DFT results

formula	space group	theory	remark	result
Fe₆BSiGe	P6̄	MACE-MPA-0 (machine-learned potential)	-	Voigt–Reuss–Hill shear modulus 80.62 GPa; Young's modulus (Voigt–Reuss–Hill average) 210.9 GPa; frequency of the highest optical mode at Γ in the computed cell 490.8 cm⁻¹; Fe₆BGe₂–Fe₆BSi₂ mixing energy (P6̄2m endmembers as reference) -4.572 meV per atom; polycrystalline Poisson's ratio ν (Hill average) 0.308; polycrystalline longitudinal sound velocity 6.176 km s⁻¹
Ti₃VSi₂	Cmmm	SevenNet-l3i5 (machine-learned potential)	doubtful: it relaxed to a cell whose proportions differ from the given one's by over 8%	Voigt–Reuss–Hill shear modulus 43.41 GPa; Young's modulus (Voigt–Reuss–Hill average) 118.3 GPa; polycrystalline Poisson's ratio ν (Hill average) 0.363; polycrystalline longitudinal sound velocity 6.546 km s⁻¹; transverse sound velocity vt of the polycrystalline aggregate 3.033 km s⁻¹; Debye temperature from elastic constants 415.1 K
Sr₂AuAs	R3m	MACE-MPA-0 (machine-learned potential)	-	Voigt–Reuss–Hill shear modulus 12.54 GPa; Young's modulus (Voigt–Reuss–Hill average) 33.49 GPa; c11 52.39 GPa; c12 29.90 GPa; c13 21.69 GPa; c33 53.44 GPa
Ra4Sr2Se5S	C2/m	PET-MAD-S 1.6+D3(BJ) (machine-learned potential)	-	Voigt–Reuss–Hill shear modulus 23.12 GPa; Young's modulus (Voigt–Reuss–Hill average) 57.96 GPa; frequency of the highest optical mode at Γ in the computed cell 194.6 cm⁻¹; Ra₂SrS₃–Ra₂SrSe₃ mixing energy (Immm endmembers as reference) 3.960 meV per atom; polycrystalline Poisson's ratio ν (Hill average) 0.254; polycrystalline longitudinal sound velocity 3.460 km s⁻¹
TiCu₃In₂	P4/mmm	MACE-MPA-0 (machine-learned potential)	-	Voigt–Reuss–Hill shear modulus 20.52 GPa; Young's modulus (Voigt–Reuss–Hill average) 56.84 GPa; c11 95.46 GPa; c12 75.01 GPa; c13 77.32 GPa; c33 90.85 GPa
Fr₂MgTe₂	Ibam	PET-MAD-S 1.6 (machine-learned potential)	-	Voigt–Reuss–Hill shear modulus 6.51 GPa; Young's modulus (Voigt–Reuss–Hill average) 16.75 GPa; polycrystalline Poisson's ratio ν (Hill average) 0.287; polycrystalline longitudinal sound velocity 2.049 km s⁻¹; transverse sound velocity vt of the polycrystalline aggregate 1.120 km s⁻¹; Debye temperature from elastic constants 103.5 K
TiIr₂Au	P4/mmm	PET-OMAD-S (machine-learned potential)	-	Voigt–Reuss–Hill shear modulus 142.8 GPa; Young's modulus (Voigt–Reuss–Hill average) 361.3 GPa; c11 402.0 GPa; c12 175.3 GPa; c13 189.6 GPa; c33 394.4 GPa
Cr₂Se₃S	Cm	r²SCAN+rVV10	doubtful: it relaxed to a cell whose proportions differ from the given one's by over 8%	Voigt–Reuss–Hill shear modulus 20.99 GPa; Young's modulus (Voigt–Reuss–Hill average) 53.75 GPa; frequency of the highest optical mode at Γ in the computed cell 357.9 cm⁻¹; maximum site-projected spin moment 2.482 μ_B; CrS₂–CrSe₂ mixing energy (P63/mmc endmembers as reference) -50.63 meV per atom; polycrystalline Poisson's ratio ν (Hill average) 0.280
InGaAl2Sb2As2	Cm	MACE-MPA-0 (machine-learned potential)	-	Voigt–Reuss–Hill shear modulus 22.94 GPa; Young's modulus (Voigt–Reuss–Hill average) 59.88 GPa; frequency of the highest optical mode at Γ in the computed cell 223.5 cm⁻¹; polycrystalline Poisson's ratio ν (Hill average) 0.305; polycrystalline longitudinal sound velocity 3.739 km s⁻¹; transverse sound velocity vt of the polycrystalline aggregate 1.981 km s⁻¹
Sr₃PtO₄	I4/mmm	MACE-MPA-0 (machine-learned potential)	-	Voigt–Reuss–Hill shear modulus 26.83 GPa; Young's modulus (Voigt–Reuss–Hill average) 73.30 GPa; c11 214.1 GPa; c12 106.8 GPa; c13 22.07 GPa; c33 140.0 GPa
Ca₂La₂IrRu₃Sn₄	Fmm2	PET-MAD-S 1.6 (machine-learned potential)	-	Voigt–Reuss–Hill shear modulus 29.23 GPa; Young's modulus (Voigt–Reuss–Hill average) 75.57 GPa; frequency of the highest optical mode at Γ in the computed cell 211.0 cm⁻¹; CaLaRu₂Sn₂–CaLaIr₂Sn₂ mixing energy (P4mm endmembers as reference) -11.26 meV per atom; polycrystalline Poisson's ratio ν (Hill average) 0.292; polycrystalline longitudinal sound velocity 3.640 km s⁻¹
MgY₂Al	Fm3̄m	PET-OMAD-S (machine-learned potential)	-	Voigt–Reuss–Hill shear modulus 30.66 GPa; Young's modulus (Voigt–Reuss–Hill average) 76.57 GPa; c11 68.11 GPa; c12 42.12 GPa; c44 53.80 GPa; polycrystalline Poisson's ratio ν (Hill average) 0.249